Calculated properties

1. tetragonal (P42/nmc) Hf0.5Zr0.5O2 with Ge on 6.25% of the cation sites and uncompensated vacancies on 3.12% of the O sites, stress-free, one quasi-random Hf15Zr15Ge2O62 cell: r2SCAN+rVV10 (remark: not checked against measurements) short lattice constant of the pseudocubic cell 5.067 Å, intermediate-length cell edge in the pseudocubic setting 5.068 Å, long-axis lattice parameter of the pseudocubic cell 5.179 Å